First-principles data

Calculations on TiVNi2Ge4 (I4/mmm) with MACE-MPA-0 (machine-learned potential) yield a formation energy per atom of -0.27 eV/atom. Calculations on the point defect Au$_{\mathrm{Co}}$ in GaCoGe (P4/nmm, No. 129) (1 out of 8) with r2SCAN (remark: doubtful) yield an energy of substitution of 1.25 eV.